Simulation summary

Task: estimate the r2SCAN+rVV10 result for the etch step (*Ge)2GeF2 + HF(g) + H2O(g) → (*Ge)GeF3 + *GeH + H2O(g) (HF breaking the Ge-Ge back bond, with H2O as the proton's relay; once the site has reacted with 1 HF) on Ge(111):H (1 H per top Ge) (1.25 nm² slab model) (remark: not checked against measurements).
Answer: co-adsorption energy of the two reactant molecules (negative if bound) -1.00 eV, E(separated products) − E(separated reactants) -0.10 eV, ΔE (separated reactants → adsorbed products) -0.36 eV and desorption energy of the gas-phase product 0.27 eV

Task: estimate the r2SCAN+rVV10 result for the etch step (*Si)(*SiH)2Si• + CF3I(g) → (*Si)(*SiH)2SiI + CF3(g) (the dangling bond taking I from CF3I) on Si(110):H (1 H per top Si) (1.25 nm² slab model) (remark: the saddle may be that of another motion).
Answer: ZPE correction to Ea (adsorbed state → TS) 0.00 eV and ZPE correction to ETS (referenced to the separated reactants) 0.00 eV

Q: What does r2SCAN+rVV10 give for a bilayer of GaSe-type GaInS2 (S-Ga-In-S from the bottom) on GaSe sliding from AbbA BaaB to AbbA CbbC stacking (site letters run upward, cations lowercase and anions uppercase, layers constrained to equal in-plane lattice constants) (remark: not checked against measurements)?
A: The interlayer binding energy (in AbbA BaaB stacking) is 14.92 meV/Å², the E_barrier for interlayer sliding out of AbbA BaaB stacking is 15.34 meV per unit cell, the sliding barrier per area (out of AbbA BaaB stacking) is 1.273 meV/Å² and the sliding energy barrier out of the AbbA CbbC stacking is 14.02 meV per unit cell.

Task: estimate the r2SCAN result for an extra Be atom in amorphous TaB2 (relaxed from the largest voids, mean over sites) (remark: a learned potential made the glass).
Answer: μ(Be) at the equilibrium site 0 Bohr magnetons and shortest Be–X distance (X = any atom), relaxed geometry 1.91 Å

Task: estimate the ωB97X-D3(BJ) result for the vapor-phase conversion of PtF₆ and SiH₂I₂ into PtF₅I and SiH₂FI by exchange of ligands.
Answer: Pt–I internuclear separation for the new bond in the first-listed product 2.60 Å, Mayer bond order of the new Pt-I bond in the first product 0.60, Hirshfeld atomic charge of platinum in product 1 0.81 e, interatomic distance R(Si-F) of the newly created bond in the second product 1.60 Å, Mayer bond order of the new Si-F bond in the second product 1.11 and Hirshfeld atomic charge of Si in the second reaction product 0.39 e

Q: What does optB88-vdW//rev-vdW-DF2 give for the reaction Co(iPr-dad)2* → Co(iPr-dad)* + iPr-dad* on Co/Si-terminated CoSi(100) precovered with 2.6 CH3 per nm² (1.56 nm² cell, iPr-dad: 1,4-diisopropyl-1,4-diazabutadiene) (remark: the same calculation in rev-vdW-DF2 missed its lab check on clean surfaces' barriers; any barrier to entering the layer is left out; no saddle, and the path may rise further)?
A: The apparent activation energy along the proposed path, relative to the reactant in the gas phase is -0.41 eV.

Q: What does rev-vdW-DF2 give for the dissociation of adsorbed (CH₃)₃CNH₂ into CH₃C(CH₂)(CH₃)NH₂* and H* on Ru(0001) bearing 1.3 2,3-dimethyl-1,3-butadiene per nm² (1.59 nm² cell, dmbd: 2,3-dimethylbutadiene) (remark: this method missed its lab check on clean surfaces' barriers; any barrier to entering the layer is left out)?
A: The ETS − E(gas-phase reactant) is -0.62 eV.

Q: What does PBEsol give for the band of the Si-O stretch of O bonded to Hf and Si (mixed with the Hf-O stretch of O bonded to Hf and Si; one mode per cell) at the reacting site after the step O-Hf(OMe)3* + H2S → O-Hf(OMe)2(SH)* + MeOH (earlier: Hf(OMe)4 monomer binds at O-H and loses OMe as MeOH) on low-cristobalite SiO₂(101) (single-silanol coverage: 4.9 nm⁻²) (A_cell = 1.6 nm²) (remark: such values missed their lab check in r2SCAN+rVV10; the product may have lower forms)?
A: The harmonic wavenumber is 1032 cm^-1.

Task: estimate the r2SCAN+rVV10 with HSE06 band edges result for interstitial W in MgZnSe2 (P-4m2) (an ordered alloy, with the pure elements as reservoirs) (remark: a lower state may be missing; not checked against measurements).
Answer: formation energy for EF in the middle of the band gap 5.14 eV and defect charge state q (EF at midgap) 2 e

Q: What does PBEsol on HSE06 geometries give for the Be_B–Be_B complex in h-BN (at the measured lattice, charge -1, spin 1/2, about C2 symmetry, nucleus: B with 3 N at 1.41 to 1.44 Å, 1.41 Å from the atom with the most spin)?
A: The ¹¹B isotropic HFCC is -16.7 MHz, the axial part b of the boron-11 hyperfine tensor (where A∥ = a + 2b) is 2.60 MHz, the ¹¹B quadrupolar coupling constant CQ is 3.57 MHz and the site spin magnetisation (Voronoi-cell integration) is 0.009 electrons.

Task: estimate the r2SCAN on HSE06 geometries result for the S_O–C_O complex in monoclinic Ga₂O₃ (charge +1, spin 1/2, on the O site with 3 Ga at a mean 1.91 Å and the O site with 3 Ga at a mean 1.91 Å, about C1 symmetry, nucleus: Ga with 3 O at 1.82 to 1.88 Å and 1 C at 1.94 Å, 1.94 Å from the atom with the most spin) (remark: this charge is never the stable one; the isotropic part lacks core polarization; in a test radical the isotropic part was over 25% off the all-electron value).
Answer: A_iso(⁶⁹Ga) -54.3 MHz and anisotropic part (A∥ − a_iso)/2 of the ⁶⁹Ga hyperfine interaction 6.84 MHz

Task: estimate the r2SCAN result for sphalerite-structure BeO:Mg (8.33 at.% of cations) (stress-free, Be₄₄Mg₄O₄₈ SQS supercell, one configuration) (remark: not checked against measurements).
Answer: unit-cell dimension a 3.862 Å

Task: estimate the r2SCAN result for an N atom (bonded to 1 Al at 1.93 Å and 4 Ta at 2.16 to 2.37 Å; bonded to the added Al; 0.3 Å into the electrode from the electrode's outer plane) at Al on Ta's site (in the electrode's outer plane) in a stack of amorphous HfO2 between TaN(001) electrodes with 4.8 more O per nm² (remark: one small model of the interface; the stack has a lower, rebuilt form).
Answer: Bader partial charge q of nitrogen (ground state) -1.90 e

Q: What does RPBE on r2SCAN geometries give for an added P atom in a-Ni₅₀Ta₅₀ (optimized from starting points in the largest free-volume pockets, avg. over sites) (remark: not checked against measurements; a learned potential made the glass)?
A: The solution energy relative to bulk P is -1.38 eV and the solution energy at the transition state of the lowest-barrier hop (bulk P reference) is -0.26 eV.

Q: What does PBEsol on rescaled r2SCAN geometries give for an extra F atom in amorphous Ti42C17N41 (mean over cells, without zero-point energy) (remark: not checked against measurements; a site's energy may be too low, if the glass itself settled; a cell of the glass isn't fully settled; the settled glass's own saddles weren't calculated, which makes the barrier unsure; a most stable site has a host atom moved to another place, and a lower one may have been missed; the glass itself settled at a site, which makes this unsure; for H in metallic glasses such barriers are mostly above the measured ones; a learned potential made the glass)?
A: The Ea for diffusion is 2.74 eV.

Task: estimate the optB88-vdW//rev-vdW-DF2 result for iodine adatom on Si-terminated WSi₂(112) (tetragonal) bearing 4.0 preadsorbed N(CH₃)₂ groups per square nanometre (lateral cell area: 1.24 nm²) (remark: the same calculation in rev-vdW-DF2 missed its lab check on clean surfaces).
Answer: adsorption energy ΔE_ads (exothermic negative) -2.58 eV and change in E_ads with respect to the pristine surface (positive = less strongly bound) 0.18 eV

Q: What does optB88-vdW//rev-vdW-DF2 give for the dissociation of adsorbed CH₃CH₂CH₃ into adsorbed CH₃CH₂CH₂ and H on Rh(100) (remark: not checked against measurements)?
A: The ΔEr (each adsorbed species calculated separately) is 0.07 eV.

Q: What does PBEsol give for randomly placed Zr atoms on Ti sites in TiSi2 (Fddd) (24.8 per 100 lattice sites, or 74% of the Ti sites)?
A: The typical Ti–Ti nearest-neighbor distance is 3.32 Å, the typical interatomic distance from titanium to the closest zirconium atom is 3.29 Å, the typical interatomic distance from titanium to the closest silicon atom is 2.59 Å, the typical Zr–Zr nearest-neighbor distance is 3.29 Å, the typical interatomic distance from zirconium to the closest silicon atom is 2.66 Å and the typical Si–Si nearest-neighbor distance is 2.56 Å.

Q: What does transition-state theory with Eckart tunneling on ωB97M-V//ωB97X-D3(BJ) give for the gas-phase abstraction Mo((CH3)3CN)2Cl2 + H → Mo((CH3)3CN)2Cl + HCl (remark: not checked against measurements; overstated, as the saddle lies below the reactants)?
A: The log10 of the high-pressure-limit rate constant (cm³ molecule⁻¹ s⁻¹) at 100 °C is -9.6, the log10 of the high-pressure-limit rate constant (cm³ molecule⁻¹ s⁻¹) at 200 °C is -9.9, the log10 of the high-pressure-limit rate constant (cm³ molecule⁻¹ s⁻¹) at 300 °C is -10.0 and the log10 of the high-pressure-limit rate constant (cm³ molecule⁻¹ s⁻¹) at 400 °C is -10.1.

Q: What does RPBE give for in-plane F diffusion along the coincidence interface between Ir(111) and Si-terminated 3C-SiC(111) (4:3 lattice match, 30° rotation, strains of 1.9% and 1.9% in SiC) (remark: the same calculation in r2SCAN missed its lab check; an idealized interface)?
A: The F_Ir–V_Ir pair migration barrier along [-101] is 2.92 eV, the F_Ir–V_Ir pair migration barrier along [1-21] is 2.92 eV, the energy barrier for interstitial fluorine migration parallel to [-101] is 0.74 eV and the energy barrier for interstitial fluorine migration parallel to [1-21] is 0.74 eV.

Task: estimate the r2SCAN ΔSCF on r2SCAN+rVV10 geometries result for a surface Hf atom (bonded to 6 O, and to C of the adsorbate; 0.7 Å below the adsorbate-free surface's top heavy atom) beside the adsorbed product of the step GaEt3 → GaEt2* + Et* on bare (-111) surface of monoclinic HfO₂ (adsorption density 0.76 nm⁻²) (remark: its lab check passed, but had no case like this; its calibration, in a metal, may not carry over; the product may have lower forms; less sure for a transition metal in a compound).
Answer: BE(Hf 4f7/2) relative to E_vac of the surface prior to adsorption (single-line experimental calibration) 21.09 eV

Q: What does r2SCAN+rVV10 give for Y- and W-codoped o-HfO₂ (Pca2₁), Y at 6.25% and W at 3.12% of the cation sublattice (stress-free, Hf₂₉Y₂WO₆₄ SQS supercell, one configuration)?
A: The cell volume normalized per cation site is 33.38 Å³ and the average polar distortion amplitude per anion, measured from the fluorite positions is 0.284 Å.

Q: What does LDA give for Janus monolayer Si₂SSe of SnS type with Si–S in the top sublayer and Si–Se in the bottom sublayer (without the polar distortion, lattice held at that of the polar form) (remark: not checked against measurements; the gap closes away from the polar form, so it's sensitive to the k-mesh; the gap closes, so it's sensitive to the k-mesh)?
A: The E − E_polar is 187.63 meV per 4-atom cell.

Q: What does RPBE//rev-vdW-DF2 give for Al(CH₃)₂Cl* dissociating to Al(CH₃)₂* + Cl* on Al/Cu-terminated η2-CuAl(001) (b < c < a)?
A: The activation barrier relative to the adsorbed reactant is 0.47 eV and the ETS − E(gas-phase reactant) is -0.30 eV.